crystal & symmetry & theory & result \\
\hline
C$_{7}$H$_{7}$NO$_{2}$ & P2$_{1}$ & r2SCAN+rVV10 & mean Bader charge (C) 0.39 e; mean Bader charge (H) 0.15 e; mean Bader charge (O) -1.24 e; mean Bader charge (N) -1.33 e \\
Mg$_{2}$Ga$_{9}$Al & P4/mmm & r2SCAN & mean Bader basin volume (Mg) 6.3 Å³; mean Bader basin volume (Ga) 20.5 Å³; mean Bader basin volume (Al) 14.1 Å³ \\
Y$_{3}$Pd$_{12}$Ag & P4/mmm & r2SCAN & nearest neighbours (Pd–Ag) 2.81 Å; nearest neighbours (Pd–Pd) 2.81 Å; nearest neighbours (Y–Pd) 2.88 Å \\
BiCuSnTe$_{3}$ & P2$_{1}$/m & r2SCAN+rVV10 & electrons per atom (filled shells, Bi 6s) 2.0; band centre from the Fermi level (filled shells, Bi 6s) -11.45 eV; electrons per atom (filled shells, Bi 6p) 2.6; electrons per atom (filled shells, Cu 3d) 9.8; band centre from the Fermi level (filled shells, Cu 3d) -2.60 eV; electrons per atom (filled shells, Sn 5s) 1.9 \\
Ag$_{2}$Zn$_{2}$Al & C2/c & r2SCAN & colour CIELAB (L*) 84; colour CIELAB (a*) -1; colour CIELAB (b*) -5; colour CIELAB (C*) 5 \\
Pd$_{9}$InSn$_{2}$ & P4/mmm & r2SCAN & mean Bader charge (Pd) -0.29 e; mean Bader charge (In) 0.84 e; mean Bader charge (Sn) 0.88 e \\
KZnAsTe$_{3}$ & P2$_{1}$/m & r2SCAN+rVV10 & field gradient Vzz (K) -0.47 ×10²¹ V/m²; field gradient's asymmetry (K) 0.37; quadrupole coupling size (K) 0.691 MHz; highest NQR line (K) 0.353 MHz; field gradient Vzz (Zn) -1.02 ×10²¹ V/m²; field gradient's asymmetry (Zn) 0.44 \\
Cu$_{3}$Fe$_{2}$(SeO$_{3}$)$_{6}$ & P2$_{1}$/c & r2SCAN+U & distance to the next valence band of its spin 0.00 eV \\
MnTaMoO6 & P42nm & r2SCAN+U & quadrupole coupling size (Ta) 1830 MHz; highest NQR line (Ta) 357 MHz; field gradient Vzz (Mo) -3.34 ×10²¹ V/m²; field gradient's asymmetry (Mo) 0.71; quadrupole coupling size (Mo) 1.78 MHz; highest NQR line (Mo) 0.493 MHz \\
Pd12SiBi3 & P4/mmm & r2SCAN & permittivity at 633 nm (ε1) -5.4; permittivity at 633 nm (ε2) 37 \\
Ni$_{3}$IrGa$_{4}$ & I4/mmm & r2SCAN & plasma frequency 4.27 eV; rms Fermi velocity 4.55 ×10⁵ m/s; resistivity times mean free path 14.3 ×10⁻¹⁶ Ω m²; lowest plasma frequency 3.55 eV; highest plasma frequency 4.59 eV; resistivity times mean free path along best axis 12.4 ×10⁻¹⁶ Ω m² \\
BaMg4Ge3 & P4/mmm & r2SCAN & sunlight absorbed by an opaque piece 54 %; daylight through a 10 nm film 19 %; width of hyperbolic range 0.00 eV; mean interband ε2 from 800 to 2500 nm 5.2 \\